First-principles data

Formula & System & Functional & Remark & Result \\
\hline
gaseous SnCl2Br & name: bromodichlorotin & binary-encounter-Bethe (BEB) theory on Hartree-Fock orbitals with an ωB97M-V threshold & not checked against measurements & maximum of the total ionization cross section σ_ion(E) for electron collisions 13.4 Å²; electron kinetic energy at the ionisation cross-section peak (E_peak) 64 eV \\
amorphous Ta2O5 with 4.7 OH/nm² & reaction O-H* + Hf(NMe2)4 → O-Hf(NMe2)3* + HNMe2 (Hf(NMe2)4 = tetrakis(dimethylamido)hafnium) at a full inhibitor layer of acetylacetone (enol) (bound by Hacac + OH* → C5H7O2* + H2O; 3.1 per nm²), less one molecule per cell,, 1.27 nm² surface unit cell, gas-phase pressure of 10 Pa & transition-state theory on ωB97M-V//r2SCAN+rVV10 & not checked against measurements; one patch of a glass that a learned potential made; other bonds change too; the slab has a lower form; with estimated vibrations & log10(r_net / s⁻¹) per site at 150 °C, competing reactions neglected 4.1; log10(r_net / s⁻¹) per site at 250 °C, competing reactions neglected 4.1; log10(r_net / s⁻¹) per site at 350 °C, competing reactions neglected 4.0 \\